Computed values

SevenNet-l3i5 (machine-learned potential) gives strontium nitride fluoride (space group Fd-3m) a longitudinal sound speed in the polycrystalline material of 4.632 km s⁻¹, a S-wave velocity of the polycrystalline material of 2.694 km s⁻¹ and a Debye temperature ΘD from the average sound velocity of 331.6 K.